NiSb2O4 (space group P4_2/mbc), (110) slab, O termination above Sb and O, from the bulk band edges
functional: HSE06 hybrid DFT
ionization potential (IP): 7.01 eV

SnPb3Te4 (space group Pm-3m), (210) slab, PbSnTe2 termination above Pb2Te2, from the bulk band edges
functional: HSE06 hybrid DFT
ionization potential (IP): 4.09 eV

RbVO2(SeO4)·3H2O (space group P2_1), (001) slab, O termination above H, from the bulk band edges
functional: HSE06 hybrid DFT
ionization potential (IP): 8.36 eV

SnCdCu2SeS3 (space group Cm), (010) slab, CdSnSeS termination above CuS, from the bulk band edges
functional: HSE06 hybrid DFT
ionization potential (IP): 5.60 eV

RhSrTeO6 (space group P-31c), (10-12) slab, 4 O termination above RhTe, from the bulk band edges
functional: HSE06 hybrid DFT
ionization potential (IP): 6.34 eV

FeBaN2 (space group Cmce), (110) slab, BaN termination above N, from the bulk band edges
functional: HSE06 hybrid DFT
ionization potential (IP): 3.74 eV

CuHo3SiS7 (space group P6_3), (11-20) slab, Ho termination above HoS, from the bulk band edges
functional: HSE06 hybrid DFT
remark: 4f levels left out
ionization potential (IP): 5.05 eV

WSr3O6 (space group P2_1/c), (001) slab, O termination above O and SrW, from the bulk band edges
functional: r2SCAN meta-GGA
ionization potential (IP): 5.61 eV

CrN (space group Immm), (011) slab, a half layer of Cr termination above N, from the bulk band edges
functional: HSE06 hybrid DFT
ionization potential (IP): 4.11 eV

AlScO3 perovskite (space group Pnma), (100) slab, 2 O termination above Sc, from the bulk band edges
functional: HSE06 hybrid DFT
ionization potential (IP): 7.78 eV

BiSb3Te6 (space group R3m), (0001) surface, ending in Te over Sb, Te, Sb, Te, Te and Sb, from the bulk band edges
functional: r2SCAN+rVV10
ionization potential (IP): 4.74 eV

Mg2GeO4 (space group Fd-3m), (111) surface, ending in half a plane of Mg over 4 O, from the bulk band edges
functional: r2SCAN meta-GGA
ionization potential (IP): 4.92 eV

B-type AlP3O9 (space group P21/c), (011) surface, ending in AlO3 over P, from the bulk band edges
functional: r2SCAN meta-GGA
ionization potential (IP): 8.58 eV

CuAs2O6 (space group C2/c), (100) slab, O termination above O, As and O, from the bulk band edges
functional: r2SCAN meta-GGA
ionization potential (IP): 8.09 eV

IrCuSiS4 (space group Imma), (101) slab, a half layer of Si termination above Cu, from the bulk band edges
functional: r2SCAN meta-GGA
ionization potential (IP): 5.55 eV

Fe7O8 (space group P-1), (01-1) slab, Fe4O4 termination above Fe3O4, from the bulk band edges
functional: r2SCAN+U
ionization potential (IP): 4.04 eV

Ba7FeB6O18 (space group P-1), (100) slab, Ba termination above 2 O, from the bulk band edges
functional: HSE06 hybrid DFT
ionization potential (IP): 4.70 eV

Cu2SrSiS4 (space group I-42m), (100) slab, 2 S termination above SrCu2Si, from the bulk band edges
functional: r2SCAN meta-GGA
ionization potential (IP): 4.93 eV

CuY2O4 (space group Cmce), (100) slab, a half layer of CuO2 termination above Y, from the bulk band edges
functional: r2SCAN meta-GGA
ionization potential (IP): 6.11 eV

GaAlO3 (space group R32), (10-11) surface, ending in O over Ga, O and Ga, from the bulk band edges
functional: HSE06 hybrid DFT
ionization potential (IP): 9.16 eV

ThO2 (space group Fm-3m), (331) surface, ending in O over Th, from the bulk band edges
functional: r2SCAN meta-GGA
ionization potential (IP): 5.51 eV

ordered Mg0.2Hg0.4Cd0.4Te (space group I-4m2), (001) slab, a half layer of Hg termination above Te and Hg, from the bulk band edges
functional: HSE06 hybrid DFT
ionization potential (IP): 5.32 eV

RhInO3 (space group Pnma), (001) slab, 2 O termination above O, from the bulk band edges
functional: HSE06 hybrid DFT
ionization potential (IP): 5.64 eV

GaBa2SbS5 (space group Pnma), (011) slab, BaS termination above SbS2, from the bulk band edges
functional: r2SCAN+rVV10
ionization potential (IP): 4.89 eV

Al2BaO4 (space group P2_12_12_1), (101) slab, Ba4O4 termination above O, from the bulk band edges
functional: HSE06 hybrid DFT
ionization potential (IP): 5.81 eV

delafossite CuLaO2, (01-12) slab, O termination above LaCu, from the bulk band edges
functional: r2SCAN meta-GGA
ionization potential (IP): 4.46 eV

AsO2 (space group Pnma), (001) slab, 2 O (out of AsO2) termination above As, As (out of AsO2), 2 O, 2 O, AsO2, As, As and AsO2, from the bulk band edges
functional: r2SCAN+rVV10
ionization potential (IP): 7.79 eV

BaCa2P2 (space group P-3m1), (10-10) surface, ending in half a plane of Ba over CaP, from the bulk band edges
functional: HSE06 hybrid DFT
ionization potential (IP): 3.27 eV

FePSe (space group P2_1/c), (001) slab, P termination above Se, from the bulk band edges
functional: HSE06 hybrid DFT
ionization potential (IP): 5.93 eV

monoclinic NbAlO4, (001) slab, 2 O termination above Al, from the bulk band edges
functional: r2SCAN meta-GGA
ionization potential (IP): 7.58 eV

Ge2MoO6 (space group C2/c), (110) slab, Ge termination above 3 O, from the bulk band edges
functional: HSE06 hybrid DFT
ionization potential (IP): 6.67 eV

fergusonite TaYO4 (space group C2/c), (11-1) slab, O termination above Y, from the bulk band edges
functional: r2SCAN meta-GGA
ionization potential (IP): 5.74 eV